Computed values

We ran PET-OMat-S (machine-learned potential) on TiCu5Sb (P4/mmm) and found that its energy of formation is 0.13 eV per atom.

We ran r2SCANh on Cu2ZnSnS3Se (P1) (-1% uniaxial strain along [010]) and found that its calculated smallest direct gap is 1.029 eV.